Compound & Symmetry & Method & Width of the hyperbolic region [eV] & Mean imaginary dielectric constant ε₂ due to interband transitions at wavelengths of 800 to 2500 nm \\
\hline
Mg$_2$InSb$_2$ & P$\bar{3}$m1, trigonal & r²SCAN+rVV10 & 0.00 & 11 \\
BaAg$_4$ & Fmmm, orthorhombic & r2SCAN & 0.00 & 36 \\
Ca2Pd6InB & C2/m & r2SCAN & 0.00 & 26 \\
YScS & Pmmn & r2SCAN & 0.00 & 28 \\